Simulation summary

Calculations on near-interface O interstitial in the o-Hf0.5Zr0.5O2(100)/a-SiO2 stack (in a-SiO2, 1.2 Å from interface 1, nearest neighbours 1 O + 1 Si (q = +2) and 1 Hf + 1 Si (q = -2)) with DFT-r2SCAN (remark: one site in one model; shallow levels aren't counted; includes a wider rearrangement of the stack; the defect moves or rebonds away from this site; its depth differs with its charge) yield a thermodynamically stable charge state at E_F = E_VBM of orthorhombic Hf0.5Zr0.5O2 of 1 e and a stable charge q for E_F at the CBM of orthorhombic Hf0.5Zr0.5O2 of -2 e. Calculations on a missing oxygen atom near the interface of o-Hf0.5Zr0.5O2(100) on a-Al2O3 (site bonded to 2 Hf and 1 Zr, 5.8 Å on the orthorhombic Hf0.5Zr0.5O2 side of interface 2) with DFT-r2SCAN (remark: one site in one model; shallow levels aren't counted) yield a thermodynamically stable charge state at E_F = E_VBM of orthorhombic Hf0.5Zr0.5O2 of 2 e and a stable charge q for E_F at the CBM of orthorhombic Hf0.5Zr0.5O2 of 0.00 e.